r2SCAN run on BaCuAlSi2S7 [P3_1] finished: E_hull (compound itself excluded from the hull) = 43 meV/atom
HSE06 run on PbGe2O6 [P-31m] (remark: or more) finished: minimum vertical separation between the two lowest conduction bands near the CBM (HSE06) = 3 eV, minimum vertical separation between the two lowest conduction bands near the CBM (HSE06, up to 5 eV) = 5.00 eV
r2SCAN run on Ti2Ni3Si [P63/mmc] finished: shear modulus G = 108 GPa, E-modulus = 275 GPa
r2SCAN run on strontium gehlenite (Sr2Al2SiO7) finished: crystal density = 3.81 g/cc, E_hull (compound itself excluded from the hull) = 31 meV/atom, atomisation energy per atom = 6.24 eV atom⁻¹
r2SCAN+rVV10 run on Fm-3m CaF2(111) on I41/amd ZrSiO4(100) finished: work of separation W_sep = 1.21 J/m^2, d_min (film–substrate) = 2.03 angstrom, potential step due to the interface dipole = -0.800 eV
r2SCAN+rVV10 with HSE06 band edges run on Im-3m Cs(110) on R-3m B(11-20), fit 2 (remark: this method failed a lab check: a barrier's change between two metals on one substrate) finished: barrier height ΦBn = 1.96 eV, barrier height ΦBp = 0.0962 eV
r2SCAN+rVV10 run on tetragonal Ta4N5 (001) grown on monoclinic Pt5Se4 (001) finished: work of separation W_sep = 1.68 J/m^2, d_min (film–substrate) = 2.66 angstrom, contact potential difference = -2.49 eV
r2SCAN+rVV10 with HSE06 band edges run on cubic CdF2 (110)/monoclinic ZrS3 (001) heterojunction finished: VBO (CdF2 relative to ZrS3) = -1.74 eV, CBO (CdF2 relative to ZrS3) = 1.51 eV
r2SCAN+rVV10 run on tetragonal GeO2 (100) grown on cubic Ge (100) finished: d_min (film–substrate) = 1.89 angstrom, potential step due to the interface dipole = 1.79 eV
r2SCAN+rVV10 with HSE06 band edges run on F-43m CdSe(110) on Pbcn MgTe2O5(001) finished: VBO (CdSe relative to MgTe2O5) = -0.252 eV, CBO (CdSe relative to MgTe2O5) = -2.13 eV
r2SCAN+rVV10 with HSE06 band edges run on P63/mmc MnTe(11-20) on Fm-3m Cs2TeCl6(111) finished: VBO (MnTe relative to Cs2TeCl6) = 1.84 eV, CBO (MnTe relative to Cs2TeCl6) = -0.284 eV
r2SCAN+rVV10 with HSE06 band edges run on tetragonal MoO2 (100) on a cubic CaS (100) substrate (remark: this method failed a lab check: a barrier's change between two metals on one substrate) finished: barrier height ΦBn = 2.54 eV, barrier height ΦBp = 0.856 eV
r2SCAN run on Hf2B3 [Cmcm] finished: E_form = -0.96 eV atom⁻¹
PBEsol run on LaErIr2(111) surface [P4/mmm] finished: surface energy σ = 1.35 J/m^2
r2SCAN+rVV10 with HSE06 band edges run on monoclinic Y2GeO5 (10-1)/monoclinic HfO2 (11-1) heterojunction finished: VBO (Y2GeO5 relative to HfO2) = -0.742 eV, CBO (Y2GeO5 relative to HfO2) = -0.545 eV
r2SCAN+rVV10 run on cubic Fe (110) grown on cubic CaO (100), lattice match 2 finished: d_min (film–substrate) = 1.90 angstrom, potential step due to the interface dipole = 2.43 eV
HSE06 with r2SCAN's spin-orbit shift run on MoTeS on PtS2 finished: calculated energy gap of PtS2 = 2.62 eV, calculated energy gap of MoTeS = 1.49 eV
r2SCAN+rVV10 with HSE06 band edges run on cubic LiI (110)/tetragonal AgInS2 (101) heterojunction finished: VBO (LiI relative to AgInS2) = -0.414 eV, CBO (LiI relative to AgInS2) = 3.10 eV
r2SCAN run on Ni9Ge2Si [P4/mmm] finished: E_form = -0.31 eV atom⁻¹
r2SCAN+rVV10 with HSE06 band edges run on tetragonal Ti5Se4 (100) on a cubic BeS (110) substrate (remark: this method failed a lab check: a barrier's change between two metals on one substrate) finished: barrier height ΦBn = 0.560 eV, barrier height ΦBp = 3.52 eV
r2SCAN+rVV10 run on rhombohedral LiPb (11-20) grown on cubic CaO (100) (remark: this method failed a lab check: work of separation) finished: work of separation W_sep = 0.700 J/m^2
r2SCAN+rVV10 with HSE06 band edges run on cubic Si (100)/tetragonal HfO2 (100) heterojunction, lattice match 2 finished: VBO (Si relative to HfO2) = 3.79 eV, CBO (Si relative to HfO2) = -1.40 eV [expt.: the interface of Si with HfO2: valence band offset = 2.5 eV (in size, film, internal photoemission), conduction band offset = 1.5 eV (in size, film, XPS)]
r2SCAN+rVV10 with HSE06 band edges run on rhombohedral YOF (0001)/hexagonal MoS2 (0001) heterojunction finished: VBO (YOF relative to MoS2) = -1.99 eV, CBO (YOF relative to MoS2) = 3.22 eV
r2SCAN+rVV10 run on cubic TiN (100) grown on orthorhombic SiSe2 (010) (remark: this method failed a lab check: work of separation) finished: work of separation W_sep = 0.501 J/m^2
r2SCAN+rVV10 run on cubic MgO (100) grown on tetragonal Ba2PbO4 (001) finished: work of separation W_sep = 0.708 J/m^2, d_min (film–substrate) = 2.17 angstrom, potential step due to the interface dipole = 1.51 eV
r2SCAN+rVV10 run on Pm-3m Mg3NF3(100) on P63/mmc InSe(0001) finished: work of separation W_sep = 0.295 J/m^2, d_min (film–substrate) = 3.17 angstrom, potential step due to the interface dipole = -0.326 eV
r2SCAN run on HoNi4Al [Cmmm] finished: W_adh with Mg(0001) (DFT, r²SCAN) = 2.33 J/m^2, wetting ratio Wad/2γ with Mg(0001) (r²SCAN) = 1.91
r2SCAN+rVV10 run on P63/mmc Tm(10-11) on Fm-3m Cs2GeF6(111), fit 4 (remark: this method failed a lab check: work of separation) finished: work of separation W_sep = 0.794 J/m^2
r2SCAN+rVV10 run on Fdd2 Ba3P4(010) on I-42d CuGaS2(101) finished: work of separation W_sep = 1.07 J/m^2, d_min (film–substrate) = 2.33 angstrom, potential step due to the interface dipole = -2.17 eV
r2SCAN+rVV10 run on Fm-3m LiBr(100) on P4/nmm SnO(001) finished: work of separation W_sep = 0.365 J/m^2, d_min (film–substrate) = 3.13 angstrom, potential step due to the interface dipole = 0.0625 eV
a learned potential, on a structure that it relaxed and DFT didn't run on Hf5Al3N [P6_3/mcm], partner: MgO(001) finished: work of adhesion Wad with MgO(001) from a machine-learning potential (structure relaxed with that potential, not DFT) = 0.82 J/m^2, wetting ratio with MgO(001) from a machine-learned potential (structure relaxed with that potential, not with DFT) = 0.18
r2SCAN+rVV10 run on tetragonal Cu2HgSiTe4 (001) grown on cubic SrTiO3 (100) finished: work of separation W_sep = 0.652 J/m^2, d_min (film–substrate) = 1.92 angstrom, potential step due to the interface dipole = 1.92 eV